DFT-r2SCAN run on 2H-WSe2 (P63/mmc), N on Se's site next to Re on W's site, 2H polytype, at the measured lattice, charge 0 (remark: such values missed their lab check, which had only other elements) finished: average change in tungsten 4f binding energy from its perfect-crystal value for 2 atoms 2.4 Å from the defect center (initial-state approximation) = 0.14 eV, defect-induced change in the 3d binding energy of one selenium atom 2.5 Å from the center of the defect (initial-state model, relative to the perfect crystal) = 0.15 eV, average change in selenium 3d binding energy from its perfect-crystal value for 2 atoms 2.7 Å from the defect center (initial-state approximation) = 0.17 eV, average change in selenium 3d binding energy from its perfect-crystal value for 2 atoms 3.3 Å from the defect center (initial-state approximation) = 0.25 eV, average change in tungsten 4f binding energy from its perfect-crystal value for 2 atoms 3.5 Å from the defect center (initial-state approximation) = 0.12 eV, average change in selenium 3d binding energy from its perfect-crystal value for 2 atoms 3.5 Å from the defect center (initial-state approximation) = -0.08 eV